Simulation summary

According to PBE, defect chalcopyrite zinc indium selenide has a formation enthalpy of -0.60 eV per atom.

According to r2SCAN+U, Ni2MnBr6 (P-31m) has a formation enthalpy of -0.87 eV per atom.

According to PBE, Sc3Ni2Si4 (P-62m) has a formation enthalpy of -0.75 eV per atom.

At the PBE level, W9Ir9B2 (Imm2) shows a formation enthalpy of -0.27 eV per atom.

When RuS2 (Pa-3) is measured, the formation enthalpy is -49.2 kcal/mol, or -0.711 eV/atom (298 K). According to r²SCAN, pyrite-type ruthenium(IV) sulfide has a formation enthalpy of -0.70 eV per atom.

At the r2SCAN+rVV10 level, MgHgSiS4 (I-4) shows a formation enthalpy of -0.86 eV per atom.

At the rev-vdW-DF2 level, TlO (P4mm) shows a formation enthalpy of -0.47 eV per atom.

According to r2SCAN+rVV10, CoFeO2(OH)2 (Pm) has a formation enthalpy of -1.35 eV per atom.